Ge2PBr, Se_Br defect in a sheet, 1 in 8 / PBEsol / unit-cell edge length a 3.715 Å / b lattice parameter 4.412 Å / vertical height h between the lowest and highest atoms 8.481 Å / average distance from the dopant site to its 2 nearest neighbors 2.451 Å / per-atom area change ΔA/A_0 -0.663 %
LiAg7 [Fm-3m] / LDA / unit-cell edge length a 7.958 Å
Ir4SiGe3 [No. 146], Sb_Si defect, 1 in 4 / PBEsol / unit-cell edge length a 6.897 Å / c-axis lattice parameter 8.403 Å / average distance from the dopant site to its 13 nearest neighbors 2.875 Å / ΔV/V (per-atom volumes) 2.385 %
NaNbO3 (sodium metaniobate) [No. 160] / PBEsol / unit-cell edge length a 5.576 Å / c-axis lattice parameter 6.878 Å / density ρ 4.408 g/cc / nearest-neighbor distance averaged over all atoms 2.024 Å / average nearest-neighbor distance around Na (CN = 3) 2.551 Å [experiment: NaNbO3 (lueshite, Pbcm): density = 4.44 g/cm³]
Pb4S3Se [No. 166], As_S defect (site 2 of 2), 1 in 12 / PBE / unit-cell edge length a 4.274 Å / c-axis lattice parameter 42.11 Å / average distance from the dopant site to its 6 nearest neighbors 2.986 Å / ΔV/V (per-atom volumes) -0.252 %
MgCuAs [P4/nmm] / PBE / unit-cell edge length a 4.010 Å / c-axis lattice parameter 6.320 Å [experiment: a = 3.95, c = 6.22 Å (Cu2Sb type)]
Pb4SnSe4Te [No. 160], Br_Se defect (site 3 of 4), 8.33% Br / PBEsol / unit-cell edge length a 4.325 Å / c-axis lattice parameter 54.46 Å / average distance from the dopant site to its 6 nearest neighbors 3.219 Å / ΔV/V (per-atom volumes) 1.016 %
CeZrO2S2 [No. 160] / PBE+D3(BJ) / unit-cell edge length a 3.778 Å / c-axis lattice parameter 26.36 Å / density ρ 5.007 g/cc / nearest-neighbor distance averaged over all atoms 2.362 Å / average spacing between neighboring layers 8.788 Å